rVV10 predicts that CoBa<sub>2</sub>I<sub>6</sub> (space group C2/m) (remark: without LO-TO splitting) has a highest-frequency Γ mode without LO–TO splitting of 207 cm^-1. DFT-LDA gives β-PbO<sub>2</sub> (space group P4<sub>2</sub>/mnm) (+2.4% biaxial strain in the (100) plane) a minimum optical phonon frequency ω<sub>min</sub> at the Γ point (imaginary modes negative) of 57.22 cm^-1. HSE06 hybrid DFT predicts that Al<sub>6</sub>AsP<sub>2</sub>Sb<sub>3</sub> (space group C2/m) has a cell volume per atom of 19.8 Å^3/atom. SevenNet-l3i5 (machine-learned potential) gives SrRh<sub>2</sub>P<sub>2</sub> (space group P3<sub>2</sub>21) (remark: without LO-TO splitting) a highest-frequency Γ mode without LO–TO splitting of 448 cm^-1. HSE06 hybrid DFT predicts that Y2SbTe (space group P4/mmm) (on the lattice of In2SbTe) has a computed E<sub>gap</sub> of 0.00 eV. HSE06 hybrid DFT predicts that Ag<sub>2</sub>CdSiTe<sub>4</sub> (space group I-42m) (on the lattice of Ag2ZnSiTe4) has a computed E<sub>gap</sub> of 1.27 eV. r2SCAN meta-GGA predicts that RuRh<sub>2</sub> (space group P-3m1) has a ρλ perpendicular to the c-axis of 3.595 10⁻¹⁶ Ω m² and a ρλ product along [001] of 6.028 10⁻¹⁶ Ω m². AM05 gives Y<sub>2</sub>GaAlN<sub>4</sub> (space group I-4) (remark: doubtful) a conduction-band effective mass of 0.64 m0. HSE12s predicts that SrIrZn2 (space group R3m) (-1.5% biaxial strain in the (0001) plane) has a cell volume per atom of 22.1 Å^3/atom. PET-OMat-S (machine-learned potential) predicts that Ba<sub>2</sub>TaS<sub>2</sub>Se<sub>2</sub> (space group I4/mmm) has a Hill shear modulus of 29.37 GPa, a VRH-averaged elastic modulus E of 75.37 GPa, a C11 of 127.1 GPa, a C12 of 40.59 GPa, a C13 of 26.71 GPa and a C33 of 89.49 GPa. r2SCAN meta-GGA gives CdSn2Se2Te (space group P3m1) (-1.5% biaxial strain in the (0001) plane) a density of states within about 0.2 eV of the Fermi energy of 0.036 states/eV per atom, a strain-induced change in total energy of 3.087 meV/atom and a mean in-plane normal stress in the tension-positive convention of -1.153 GPa. HSE06 hybrid DFT gives NbWSiP (space group Imm2) a computed E<sub>gap</sub> of 0.00 eV.